We ran r2SCAN+rVV10 on TiSeI [P3m1] and found that its theoretical VBM–CBM gap is 0.00 eV.
When SnCdNa$_{2}$ [F$\bar{4}$3m] is calculated with r2SCAN meta-GGA, the theoretical VBM–CBM gap is 0.00 eV.